Calculated properties

| formula | space group | system | method | result |
|---|---|---|---|---|
| m-ZrO2 | - | strontium-on-zirconium substitution | the study of a defect (r2SCAN, against HSE06's band edges, with one trapped carrier's self-interaction removed) | mid-gap defect formation energy in the most favourable chemical-potential limit 1.54 eV |
| monoclinic Cu6Zn3Sn3Se4S8 | Cm, no. 8 | cobalt-on-copper substitution | the study of a defect (r2SCAN, against HSE06's band edges) | mid-gap defect formation energy in the most favourable chemical-potential limit 0.30 eV |
| orthorhombic Mg2AsN3 | Cmc21, no. 36 | sodium in an interstitial position | the study of a defect (r2SCAN, against HSE06's band edges, with one trapped carrier's self-interaction removed) | mid-gap defect formation energy in the most favourable chemical-potential limit 3.21 eV; interstitial formation energy at mid-gap (elemental reference) 2.13 eV |
| 14H-SiC | - | magnesium in an interstitial position | the study of a defect (r2SCAN, against HSE06's band edges) | mid-gap defect formation energy in the most favourable chemical-potential limit 4.62 eV; interstitial formation energy at mid-gap (elemental reference) 4.62 eV |
| tetragonal Ga2SiS | I-42d, no. 122 | calcium-on-gallium substitution | the study of a defect (r2SCAN, against HSE06's band edges) | mid-gap defect formation energy in the most favourable chemical-potential limit 3.34 eV |
| alpha-Si3N4 | - | indium-on-silicon substitution | the study of a defect (r2SCAN, against HSE06's band edges, with one trapped carrier's self-interaction removed) | mid-gap defect formation energy in the most favourable chemical-potential limit 2.46 eV |
| cubic Ca4Ta6O19 | I23, no. 197 | phosphorus in an interstitial position | the study of a defect (r2SCAN, against HSE06's band edges) | mid-gap defect formation energy in the most favourable chemical-potential limit -3.45 eV; interstitial formation energy at mid-gap (elemental reference) -3.78 eV |
| hexagonal Sn5W8O22 | P63/m, no. 176 | ruthenium-on-tungsten substitution | the study of a defect (r2SCAN, against HSE06's band edges) | mid-gap defect formation energy in the most favourable chemical-potential limit 2.91 eV |
| orthorhombic ZnSnAsP | I212121, no. 24 | sulfur in an interstitial position | the study of a defect (r2SCAN, against HSE06's band edges) | mid-gap defect formation energy in the most favourable chemical-potential limit 2.35 eV; interstitial formation energy at mid-gap (elemental reference) 1.23 eV |
| orthorhombic K4BaTa6Si4O26 | Amm2, no. 38 | cerium-on-tantalum substitution | the study of a defect (r2SCAN, against HSE06's band edges, with one trapped carrier's self-interaction removed) | mid-gap defect formation energy in the most favourable chemical-potential limit 1.37 eV |
| trigonal Bi4As2S3 | P-3m1, no. 164 | carbon in an interstitial position | the study of a defect (r2SCAN+rVV10, against HSE06's band edges) | mid-gap defect formation energy in the most favourable chemical-potential limit 1.80 eV; interstitial formation energy at mid-gap (elemental reference) 1.80 eV |
| rhombohedral NiSi64 | R-3m, no. 166 | cadmium-on-silicon substitution | the study of a defect (r2SCAN, against HSE06's band edges) | mid-gap defect formation energy in the most favourable chemical-potential limit 1.96 eV |